Simulation summary

HfZrMo4O16 [C2] was studied in SCAN, where its strong-absorption edge at α = 10 × 10⁴ cm⁻¹ equals 3.657 eV, its R(589 nm) equals 17.48 %, its refractive index at 589 nm equals 2.437, its optical extinction coefficient at a wavelength of 589 nm equals 0.000, its refractive index at 193 nm equals 2.071 and its optical extinction coefficient at a wavelength of 193 nm equals 1.182.

TlHgF3 [No. 221] was studied in DD-PBE0, where its strong-absorption edge at α = 10 × 10⁴ cm⁻¹ equals 6.132 eV, its R(589 nm) equals 7.158 %, its refractive index at 589 nm equals 1.731, its optical extinction coefficient at a wavelength of 589 nm equals 0.000, its refractive index at 193 nm equals 2.798 and its optical extinction coefficient at a wavelength of 193 nm equals 0.897.

Within hybrid DFT (HSE06), Hf4Pt4TlInSb2 [No. 82] is found to have a strong-absorption edge at α = 10 × 10⁴ cm⁻¹ of 2.159 eV, a R(589 nm) of 42.49 %, a refractive index at 589 nm of 4.712, an optical extinction coefficient at a wavelength of 589 nm of 0.382, a refractive index at 193 nm of 2.199 and an optical extinction coefficient at a wavelength of 193 nm of 1.960.

Within mBEEF, chalcopyrite AgGaS2 [I-42d] (+3.6% biaxial strain in the (100) plane) is found to have a strong-absorption edge at α = 10 × 10⁴ cm⁻¹ of 2.796 eV, a R(589 nm) of 21.13 %, a refractive index at 589 nm of 2.691, an optical extinction coefficient at a wavelength of 589 nm of 0.155, a refractive index at 193 nm of 2.399 and an optical extinction coefficient at a wavelength of 193 nm of 1.365. Measurements on unstrained AgGaS2 (chalcopyrite, I-42d) find a refractive index of 2.4.

Within DFT-PBEsol, Cd3GeO4 [No. 1] (lattice fixed to that of Hg3GeO4) is found to have a strong-absorption edge at α = 10 × 10⁴ cm⁻¹ of 2.068 eV, a R(589 nm) of 26.54 %, a refractive index at 589 nm of 3.016, an optical extinction coefficient at a wavelength of 589 nm of 0.542, a refractive index at 193 nm of 1.583 and an optical extinction coefficient at a wavelength of 193 nm of 0.806.

Sc2PbZrO6 [R3] was studied in DFT (r2SCAN), where its strong-absorption edge at α = 10 × 10⁴ cm⁻¹ equals 4.086 eV, its R(589 nm) equals 16.09 %, its refractive index at 589 nm equals 2.340, its optical extinction coefficient at a wavelength of 589 nm equals 0.000, its refractive index at 193 nm equals 2.805 and its optical extinction coefficient at a wavelength of 193 nm equals 1.616.

Ca2MgSi2S7 [No. 113] was studied in DFT-PBEsol, where its strong-absorption edge at α = 10 × 10⁴ cm⁻¹ equals 3.851 eV, its R(589 nm) equals 18.23 %, its refractive index at 589 nm equals 2.490, its optical extinction coefficient at a wavelength of 589 nm equals 0.000, its refractive index at 193 nm equals 2.274 and its optical extinction coefficient at a wavelength of 193 nm equals 1.792.

scheelite CaWO4 was studied in DFT-PBEsol, where its strong-absorption edge at α = 10 × 10⁴ cm⁻¹ equals 4.429 eV, its R(589 nm) equals 15.07 %, its refractive index at 589 nm equals 2.269, its optical extinction coefficient at a wavelength of 589 nm equals 0.000, its refractive index at 193 nm equals 2.249 and its optical extinction coefficient at a wavelength of 193 nm equals 0.928. Experiment gives it a refractive index of 1.92 (scheelite, at 589 nm, mean index).

Within mBJ, SiC [No. 156] (uniaxial strain ε = -2% along [1-100]) is found to have a strong-absorption edge at α = 10 × 10⁴ cm⁻¹ of 5.561 eV, a R(589 nm) of 18.59 %, a refractive index at 589 nm of 2.516, an optical extinction coefficient at a wavelength of 589 nm of 0.000, a refractive index at 193 nm of 3.756 and an optical extinction coefficient at a wavelength of 193 nm of 0.710. In experiments on unstrained SiC (4H, P63mc), the refractive index is 2.7 (298 K).

Mg4ZnCdSe6 [No. 5] was studied in DFT (r2SCAN), where its strong-absorption edge at α = 10 × 10⁴ cm⁻¹ equals 3.187 eV, its R(589 nm) equals 24.30 %, its refractive index at 589 nm equals 2.944, its optical extinction coefficient at a wavelength of 589 nm equals 0.028, its refractive index at 193 nm equals 1.933 and its optical extinction coefficient at a wavelength of 193 nm equals 1.910.

CaAg2S2 [No. 164] (at a pressure of 20 GPa) was studied in DFT-PBEsol, where its strong-absorption edge at α = 10 × 10⁴ cm⁻¹ equals 2.965 eV, its R(589 nm) equals 27.66 %, its refractive index at 589 nm equals 3.197, its optical extinction coefficient at a wavelength of 589 nm equals 0.249, its refractive index at 193 nm equals 1.998 and its optical extinction coefficient at a wavelength of 193 nm equals 1.718.

MgSiO3 post-perovskite [Cmcm] was studied in LC-ωPBE, where its strong-absorption edge at α = 10 × 10⁴ cm⁻¹ equals 13.79 eV, its R(589 nm) equals 4.546 %, its refractive index at 589 nm equals 1.542, its optical extinction coefficient at a wavelength of 589 nm equals 0.000, its refractive index at 193 nm equals 1.582 and its optical extinction coefficient at a wavelength of 193 nm equals 0.000. When MgSiO3 (phase not stated) is measured, the refractive index is 1.65 (at 589 nm).

Ba2LaAcO4I2 [Amm2] was studied in B3LYP, where its strong-absorption edge at α = 10 × 10⁴ cm⁻¹ equals 5.928 eV, its R(589 nm) equals 10.72 %, its refractive index at 589 nm equals 1.973, its optical extinction coefficient at a wavelength of 589 nm equals 0.000, its refractive index at 193 nm equals 2.881 and its optical extinction coefficient at a wavelength of 193 nm equals 0.459.

Within GW (G0W0 from HSE06), SiC2N4 [Pn-3m] is found to have a strong-absorption edge at α = 10 × 10⁴ cm⁻¹ of 7.740 eV, a R(589 nm) of 4.222 %, a refractive index at 589 nm of 1.517, an optical extinction coefficient at a wavelength of 589 nm of 0.000, a refractive index at 193 nm of 1.786 and an optical extinction coefficient at a wavelength of 193 nm of 0.000.

Within r2SCANh, YScIn2N4 [No. 119] (lattice fixed to that of YScGa2N4) is found to have a strong-absorption edge at α = 10 × 10⁴ cm⁻¹ of 4.094 eV, a R(589 nm) of 21.32 %, a refractive index at 589 nm of 2.715, an optical extinction coefficient at a wavelength of 589 nm of 0.000, a refractive index at 193 nm of 3.032 and an optical extinction coefficient at a wavelength of 193 nm of 1.725.

BeCu2GeS4 [No. 82] (ε_biax = -1.5% in the (001) plane) was studied in DFT-PBEsol, where its strong-absorption edge at α = 10 × 10⁴ cm⁻¹ equals 1.676 eV, its R(589 nm) equals 29.90 %, its refractive index at 589 nm equals 2.933, its optical extinction coefficient at a wavelength of 589 nm equals 1.126, its refractive index at 193 nm equals 2.481 and its optical extinction coefficient at a wavelength of 193 nm equals 1.722.

Al3B3N3SbP2 [No. 157] (ε_biax = +1.5% in the (0001) plane) was studied in evGW0@PBEsol, where its strong-absorption edge at α = 10 × 10⁴ cm⁻¹ equals 3.287 eV, its R(589 nm) equals 24.09 %, its refractive index at 589 nm equals 2.927, its optical extinction coefficient at a wavelength of 589 nm equals 0.048, its refractive index at 193 nm equals 2.481 and its optical extinction coefficient at a wavelength of 193 nm equals 1.668.

LaTaN2O [No. 69] (relaxed from Fmmm) was studied in DFT (r2SCAN), where its strong-absorption edge at α = 10 × 10⁴ cm⁻¹ equals 1.827 eV, its R(589 nm) equals 30.92 %, its refractive index at 589 nm equals 3.339, its optical extinction coefficient at a wavelength of 589 nm equals 0.713, its refractive index at 193 nm equals 2.228 and its optical extinction coefficient at a wavelength of 193 nm equals 1.079.

Ruddlesden-Popper Ba2ZrO4 [I4/mmm] (+2% uniaxial strain along [001]) was studied in OFR2, where its strong-absorption edge at α = 10 × 10⁴ cm⁻¹ equals 4.215 eV, its R(589 nm) equals 14.44 %, its refractive index at 589 nm equals 2.226, its optical extinction coefficient at a wavelength of 589 nm equals 0.000, its refractive index at 193 nm equals 2.165 and its optical extinction coefficient at a wavelength of 193 nm equals 1.101.

Within hybrid DFT (HSE06), Ba2ScBiSn2O9 [No. 65] is found to have a strong-absorption edge at α = 10 × 10⁴ cm⁻¹ of 4.139 eV, a R(589 nm) of 14.62 %, a refractive index at 589 nm of 2.238, an optical extinction coefficient at a wavelength of 589 nm of 0.000, a refractive index at 193 nm of 1.952 and an optical extinction coefficient at a wavelength of 193 nm of 1.115.

Ba2Lu2O5 [No. 12] was studied in hybrid DFT (HSE06), where its strong-absorption edge at α = 10 × 10⁴ cm⁻¹ equals 5.605 eV, its R(589 nm) equals 10.15 %, its refractive index at 589 nm equals 1.935, its optical extinction coefficient at a wavelength of 589 nm equals 0.000, its refractive index at 193 nm equals 2.481 and its optical extinction coefficient at a wavelength of 193 nm equals 0.472.

SrCaMo2O8 [No. 82] was studied in DFT (r2SCAN), where its strong-absorption edge at α = 10 × 10⁴ cm⁻¹ equals 4.372 eV, its R(589 nm) equals 13.83 %, its refractive index at 589 nm equals 2.184, its optical extinction coefficient at a wavelength of 589 nm equals 0.000 and its refractive index at 193 nm equals 2.092.

Within DFT (r2SCAN), Ba2Y2O5 [P21/c] (on the lattice of Ba2Bi2O5) (remark: doubtful: a control may not isolate what it is meant to, or may not be quite as described) is found to have a strong-absorption edge at α = 10 × 10⁴ cm⁻¹ of 4.704 eV, a R(589 nm) of 11.89 %, a refractive index at 589 nm of 2.052, a refractive index at 193 nm of 2.410 and an optical extinction coefficient at a wavelength of 193 nm of 1.137.

HgPtF6 [R-3] was studied in DFT-PBEsol, where its strong-absorption edge at α = 10 × 10⁴ cm⁻¹ equals 2.441 eV.